With r²SCAN, we obtain for Ca2InRuO6 (C2/m) a net spin moment of 0.0 μB/atom.

Calculations on Fe₃Cl₈ (P1) with r²SCAN yield a net spin moment of 0.5 μB/atom.

Calculations on MgAl2GeO6 (R3) with r²SCAN yield a net spin moment of 0.0 μB/atom.

With r²SCAN, we obtain for tetragonal HfH₂ a net spin moment of 0.0 μB/atom.

Calculations on FeVO3(OH) (Cc) with r2SCAN+U yield a net spin moment of 0.0 μB/atom.

Calculations on RbBrF₄ (I4/mcm) with r²SCAN yield a net spin moment of 0.0 μB/atom.

With GGA-PBE, we obtain for Li2TlBi (Fm-3m) a net spin moment of 0.0 μB/atom.

With PBE+D3, we obtain for S₄O₅F₈ (P1) a net spin moment of 0.0 μB/atom.